Computed values

With WC, we obtain for Cd at the Hg position (CdHg) in HgS3Zn2 [Pmm2] (doped with 25% cadmium) a theoretical widest band gap in the vicinity of the Fermi level of 0.835 eV and a theoretical energy gap between occupied and unoccupied states of 0.835 eV.